{"formula": "AlN", "sg": "#186", "case": "ordered alloy with Sc substituting for 1 of 2 Al atoms, wurtzite structure, neutral AlScN2 cell of symmetry P3m1, Sc fills whole (0001) planes, in tension along [0001], other stresses relaxed", "xc": "DFT (r2SCAN)", "shortest Sc–N bond length at peak stress among bonds present in the unstrained crystal [angstrom]": 2.04, "longest Sc-N distance at maximum stress among pairs that are neighbours in the undeformed lattice [angstrom]": 2.61, "shortest Al–N bond length at peak stress among bonds present in the unstrained crystal [angstrom]": 1.94, "longest Al-N distance at maximum stress among pairs that are neighbours in the undeformed lattice [angstrom]": 2.14}
{"formula": "indium gallium oxide (amorphous, 2 In per 1 Ga)", "case": "Ga atom (bonded to 4 O; 3.43 Å from the defect) at an O vacancy holding one H (charge +1; as H on metal; the missing O was bonded to 2 In and 1 Ga; nearest metals Ga at 1.9 Å, In at 2.0 Å, In at 2.1 Å, Ga at 3.4 Å and In at 3.6 Å)", "xc": "HSE06 on r2SCAN geometries", "remark": "such values missed their lab check; a learned potential made the glass", "⁷¹Ga quadrupole coupling constant (C_Q) [MHz]": -11.9}